Simulation summary

* Cu in Fm-3m, cubic, B atom adsorption on the (111) surface, unreconstructed, with the B step (close-packed, with a triangular microfacet), on the vicinal (332) surface with terraces 11.7 Å wide, one B per 7.6 Å of step, with B at the step, bonded to 1 Cu of the step's edge, 1 Cu of the terrace and 2 Cu of the step's foot: GGA-PBEsol (remark: not checked against measurements; on a coarse k-mesh; may be a saddle) site energy referenced to the most favourable position at the step 0.26 eV
* Ru in P63/mmc, hexagonal, Br atom adsorption on the (0001) surface, unreconstructed, with the A step (close-packed, with a square microfacet), on the vicinal (01-19) surface with terraces 10.5 Å wide on average, between A and B steps in turn, one Br per 8.1 Å of step, with Br at the step, bonded to 2 Ru of the step's edge and 2 Ru of the step's foot: GGA-PBEsol (remark: not checked against measurements; on a coarse k-mesh; may be a saddle) site energy referenced to the most favourable position at the step 0.20 eV